Calculated properties

Formula	Space group	Case	expt.	Method	Remark	Result
hydroxylated monoclinic HfO2 (001) facet with 7.6 μ-OH groups per nm²	-	N atom (in C8H25HfN4; bonded to 2 C and Hf, and to Hf of the surface) of reacted Hf(NMe2)4 (turned into C8H25HfN4 (with H from the slab, on Hf and O)), surface coverage 0.95 nm⁻²	-	r²SCAN+rVV10	other products may be lower	d(N–C) 1.47 angstrom; d(N–Hf) 2.20 angstrom; adsorbate–surface N–Hf bond length 2.40 angstrom; height above the topmost non-hydrogen atom of the adsorbate-free surface 1.2 angstrom
bare Ir(111) surface	-	surface Ir atom (bonded to H and 9 Ir; 0.1 Å above the adsorbate-free surface's top heavy atom) beside reacted HCl (split into Cl (on Ir) and H (on Ir)), surface coverage 0.98 nm⁻²	-	r²SCAN on r²SCAN+rVV10 geometries	other products may be lower	ground-state q_Bader(Ir) -0.03 e; Ir Bader charge (core-hole state, incl. hole charge) -0.22 e
alpha-Al2O3	R-3c	C on O's site next to interstitial H, charge -1, C1 symmetry, local vibrational mode: the 3rd highest of 4, an asymmetric Al-C-Al stretch	-	RPBE at r²SCAN's lattice	its lab check passed, but had no case like this	mode frequency (harmonic) 1019 cm^-1
dissociation of adsorbed (CH3)3CN into adsorbed CH3C(CH2)(CH3)N and H on Cl-precovered Mo(110) (7.1 Cl atoms per nm²)	-	in-plane cell area 1.12 nm²	-	r²SCAN+rVV10//rev-vdW-DF2	not checked against measurements; the layer rearranges into a higher form than its reference, and a lower one may exist	reaction energy relative to isolated adsorbed species, without coadsorbate interactions 0.52 eV
the gas-phase dissociation AlCl2(NMe3) → AlCl2 + NMe3	-	-	-	PBE0-D3(BJ)//ωB97X-D3(BJ)	not checked against measurements	BDE(0 K) 1.41 eV
Cu on Nb's site in amorphous NbN	-	mean over sites	-	RPBE on r²SCAN geometries	not checked against measurements; a learned potential made the glass	site-substitution energy against elemental bulk Cu and Nb 2.19 eV
ruthenium metal	P63/mmc	interstitial H atom at a prismatic edge dislocation with b = 1/3⟨11-20⟩, 1/3⟨11-20⟩(1-100) slip system, line direction ξ = [0001], 1 defect per 8.5 Å of line length	-	DFT-PBEsol	the same calculation in r2SCAN missed its lab check in other metals	Eb to the dislocation, positive if attractive 0.39 eV
gas-phase dissociative electron attachment e⁻ + SiMeI → SiMe⁻ + I	-	-	-	PBE0-D3(BJ)//ωB97X-D3(BJ)	not checked against measurements	thermodynamic threshold (T = 0 K) 2.21 eV
zirconium boride	P6/mmm	AlB2 structure, sheared on the (0001) plane in the [1-100] direction, all other stresses zero	-	DFT-PBEsol	past the first instability in r2SCAN	true stress in shear at 24.5% strain 43.5 GPa; true stress in shear at 28% strain 43.9 GPa; true stress in shear at 31.5% strain 42.5 GPa
aluminium nitride	-	Ce-for-Al substitution (Ce(Al))	-	r²SCAN with HSE06 band edges	not checked against measurements	zero-phonon transition energy for hole capture by the q = 0 defect 2.94 eV; dFC (hole capture, initial charge state 0) 0.57 eV; average vibrational quantum for hole capture by a center of charge 0 82 meV; HR factor S, lower limit (h⁺ capture, charge state 0) 7.0; classical barrier for nonradiative hole capture in charge state 0 2.45 eV; photoluminescence linewidth at room temperature for recombination of a valence-band hole with the defect in charge state 0 0.53 eV
D022 titanium trialuminide	-	Al3Ti-type structure	a = 3.84, c = 8.596 Å (tI8)	RPBE	-	lattice constant a 3.8746 angstrom; cell length c 8.6757 angstrom
amorphous In-Zn oxide (In:Zn = 1:3)	-	interstitial H (charge 0; as H on metal; nearest metals Zn at 1.7 Å, Zn at 2.1 Å, Zn at 2.5 Å, Zn at 2.8 Å and Zn at 3.1 Å)	-	HSE06 on r²SCAN geometries	not checked against measurements; a learned potential made the glass; the structure isn't a minimum in HSE06; this form is never the stable one in HSE06	standard deviation of the complete electron paramagnetic resonance line shape from hyperfine coupling to indium, gallium and hydrogen nuclei 16.6 mT; rms width of the whole ESR spectrum from In, Ga and H hyperfine coupling with the dominant nucleus omitted 2.6 mT; fractional spin participation ratio in a supercell of approximately 150 atoms 0.043
(111)-oriented TiN terminated by a full monolayer of fluorine instead of the next plane of nitrogen	-	Mo(CO)6 adsorbed, A = 0.93 nm² per cell	-	transition-state theory on r²SCAN+rVV10	not checked against measurements	log10 of the molecular desorption rate constant in s⁻¹ at 150 °C 12.9
In-Ga-Zn oxide (amorphous, 4:2:3 metal atomic ratio)	-	O atom (bonded to 1 Ga and 2 Zn; 2.81 Å from the defect) at interstitial H (charge -1; as a hydroxyl; nearest metals In at 2.6 Å, In at 2.7 Å, In at 2.8 Å, In at 2.8 Å and Zn at 3.1 Å)	-	LAK on r²SCAN geometries	such values missed their lab check; a learned potential made the glass; it may ionize in a larger cell; metals trap two of the electrons, and in HSE06 such forms are almost never as stable as charge +1; includes a lasting rearrangement of the glass	¹⁷O quadrupole coupling C_Q (eQV_zz/h) 4.29 MHz
rutile TiO2	-	(001) film at -0.5% biaxial strain, space group P42/mnm, the ideal rutile cell's axes a ≤ b, single domain at 0 K and fixed strain	-	r²SCAN+rVV10 with PBEsol's Born charges and ε∞	this method missed its lab check; functionals disagree over twofold along one direction; undoped rutile TiO2 comes out much too soft	directionally averaged static relative permittivity εr 271; static dielectric constant εs normal to the film plane 368; static k-value in the a direction 223; static dielectric tensor component εbb 223; static permittivity parallel to the c axis 368
wurtzite GaN	P63mc	Al on Ga's site next to a vacancy of Ga, charge -1, spin 1, about C1 symmetry, nucleus: N with 3 Ga at 1.92 to 1.93 Å, with the most spin, mean of 2 alike	-	DD-PBE0 on HSE06 geometries	-	isotropic hyperfine parameter A_iso of ¹⁴N 17.0 MHz; nitrogen-14 anisotropic hyperfine parameter (A∥ − a)/2 18.5 MHz; ¹⁴N nuclear quadrupole coupling constant 3.82 MHz; Voronoi spin population of the atom 0.802 electrons
amorphous MoO3 with 4.1 OH per nm² (a model of molybdenum's native oxide)	-	reaction SiMe2(NMe2)2 → SiMe2(NMe2)* + NMe2* (SiMe2(NMe2)2 = bis(dimethylamino)dimethylsilane), 1.46 nm² cell	-	optB88-vdW//r²SCAN+rVV10	not checked against measurements; one patch of a glass that a learned potential made	ΔE_rxn (separated reactants → adsorbed products) -1.71 eV
Si(100)-2×1 with both atoms of every dimer capped by a single H	-	reaction Si-H* + HfCp(NMe2)3 → Si-Hf(C5H5)(NMe2)2* + HNMe2 (ligand exchange on a hydrogen-ended surface), A = 1.18 nm² per surface cell	-	r²SCAN+rVV10	not checked against measurements	adsorption energy before reaction, E(adsorbed) − E(separated) -0.66 eV; ΔE_rxn from the separated reactants to the separated products -0.13 eV; best-site reaction energy including product desorption, from separated reactants to separated products (best of the sites found) -0.18 eV; ΔE_rxn from the separated reactants to the adsorbed products, prior to desorption -0.53 eV; E_des of the gaseous product 0.40 eV
H2S adsorbed on zinc-blende ZnS(110), with one H2S for each top Zn, a third of them split into SH and H	-	molecularly adsorbed at 0.82 per nm²	-	ωB97M-V//r²SCAN+rVV10	not checked against measurements	E_ads (negative for stable adsorption) -0.34 eV
the reaction Si(CH3)3* → Si(CH3)2* + CH3* on Ni(111)	-	-	-	harmonic transition-state theory on r²SCAN+rVV10//rev-vdW-DF2	the same calculation in rev-vdW-DF2 missed its lab check on barriers	log10 of the forward rate constant in s⁻¹ at 200 °C 9.1; log10 of the forward rate constant in s⁻¹ at 300 °C 9.5; log10 of the forward rate constant in s⁻¹ at 400 °C 9.9; 300 °C reverse rate constant per site at unit coverages, log10(k/s⁻¹) 7.0
self-trapped holes (a peroxide at charge +2) in amorphous Ga2O3	-	on atoms within a few Å of an O site at the top of the valence band, originally bonded to Ga at 1.78 Å, Ga at 1.78 Å	-	HISS	a learned potential made the glass; not checked against measurements, and a related check on crystals missed; a single hole may be bound too weakly; one site in one model	effective U of the defect -1.55 eV
reaction Rh(cyclo[CCHCHCHCH])(C2H4)2* → Rh(C2H4)2* + cyclo[CCHCHCHCH]* on Si-terminated MnP-type RhSi(011) (axes b < a < c)	-	-	-	r²SCAN+rVV10//rev-vdW-DF2	this method puts whole depositions too far uphill	reaction energy relative to isolated adsorbed species, without coadsorbate interactions -0.46 eV
one H2 molecule on free-standing monolayer h-BN with a divacancy	-	dissociated and chemisorbed	-	HSE06-D3(BJ) on r²SCAN+rVV10 geometries	bonds of the sheet break open; one such state, which may not be the lowest	calculated electronic bandgap at the Gamma point (periodic sheet, 70 atoms) 3.71 eV
ordered Hf0.5Zr0.5O2	Pc	interstitial K diffusion, an ordered alloy, path: the lowest for long-range travel along one line, charge +1	-	hybrid DFT (HSE06)	a rival form or path lies close; not checked against measurements	volume of migration, defined as +∂Em/∂p 1.8 Å3; dE_m/dε for in-plane biaxial strain, (001) plane (ε > 0 in tension) 76 meV/%; change in migration barrier per unit tensile strain, uniaxial stress along [100] 53 meV/%
nickel monosilicide	Pnma	substrate-free layer, 0.77 nm thick, parallel to the (100) plane, 12-atomic-layer slab, both surfaces Si-terminated, unrelaxed spacing of 0.87 Å to the subsurface Ni layer, ordered H adlayer (5.4 atoms/nm²) on the top surface, T = 300 K, transport along [001]	-	RPBE on rescaled r²SCAN geometries	not checked against measurements	Sharvin conductance per unit width with EF shifted by -0.2 eV 3.34 G₀/nm; Sharvin conductance per unit width with EF shifted by -0.1 eV 3.47 G₀/nm; Sharvin conductance per unit width with EF shifted by +0.1 eV 3.59 G₀/nm; Sharvin conductance per unit width with EF shifted by +0.2 eV 2.74 G₀/nm
hydroxylated m-ZrO2(-111) slab carrying 4.5 bridging OH per nm²	-	reaction [C4H12NSi]* + Ru(EtCp)2 → EtCp* + [C4H12NSi]Ru(EtCp)* (Ru(EtCp)2 = bis(ethylcyclopentadienyl)ruthenium) at a full inhibitor layer of bis(dimethylamino)dimethylsilane (bound by SiMe2(NMe2)2 + H* → SiC4H12N* + C2H7N; 2.3 per nm²), 1.33 nm² supercell, gas pressure 10 Pa	-	transition-state theory on HSE06-D3(BJ)//r²SCAN+rVV10	not checked against measurements; from a constrained structure, not a true saddle; the final products' energy is unknown; the reference layer relaxed to a lower form; with estimated vibrations	log10 of the net rate per site in s⁻¹ at 150 °C, ignoring competing reactions -64.1; log10 of the net rate per site in s⁻¹ at 250 °C, ignoring competing reactions -52.2; log10 of the net rate per site in s⁻¹ at 350 °C, ignoring competing reactions -44.1
Ti-for-Si substitution at the (114)[1-10] symmetric tilt grain boundary in WSi2 with the C11b structure	-	one segregated atom for every 0.82 nm² of boundary	-	DFT-PBEsol	not checked against measurements	solute segregation energy to the energetically preferred site from a substitutional site in bulk WSi2 (negative if bound) -1.45 eV
Si(001)–SiO2 interface	-	Si dangling bond (backed by three O) with added Cl (charge 0; 2.9 Å into the amorphous SiO2 from the interface; nearest its centre are Si at 1.0 Å, Cl at 1.0 Å and O at 2.1 Å) in a stack	-	PBEsol on HSE06 geometries	atoms' shifts narrowly missed their lab check; one small model of the interface	change in initial-state O 1s binding energy caused by the defect at one atom 4.6 Å from its centre 0.05 eV
the aqueous conversion of [CaCl(OH)(H2O)5] (distorted pentagonal bipyramidal, singlet) to [CaCl(OH)(H2O)4] (octahedral, singlet)	-	balanced by liquid water	-	PBE0-D3(BJ)/SMD//B3LYP-D4 with no outer waters	not checked against measurements	change in standard Gibbs free energy at 25 °C -6.6 kJ/mol
HfCl4 adsorbed on amorphous Si3N4 with 4.3 NH2 and 4.3 NH per nm²	-	molecularly adsorbed at 0.86 per nm²	-	RPA+rSE@PBEsol//r²SCAN+rVV10	not checked against measurements; one small patch, and a learned potential made the glass; the surface is metastable, as it has a lower form	E_ads (negative for stable adsorption) -2.16 eV
IGZO	R3m	Pt-for-Zn substitution (Pt(Zn)), orientationally averaged, ordered configuration, 1×10²⁰ cm⁻³ defects in the +2 charge state with 2 unpaired electrons each, without scattering by free carriers	-	r²SCAN + T-matrix and Boltzmann transport	this method missed its lab check on dopants that give free carriers; the defect's scattering is probably a little low; leaves out scattering by the defect's spin or reorientation; the real, disordered material conducts heat much less well	κ_lat at room temperature with the defect modeled as a pure force-constant perturbation 16.0 W/(m·K)
NbAu2	P6/mmm	(0001)-oriented single crystal, current in the (0001) plane at 90° to [11-20], completely diffuse boundary scattering at the surfaces	-	PBEsol + a Boltzmann size-effect model	not checked against measurements; its bulk resistivity comes from a calculation that missed its lab check; the phonons aren't converged; the lattice has imaginary phonons at 295 K in one or more functionals	resistivity of a 5 nm wide square wire at 295 K 79.3 μΩ-cm; resistivity of a 10 nm wide square wire at 295 K 51.7 μΩ-cm; resistivity of a 20 nm wide square wire at 295 K 37.5 μΩ-cm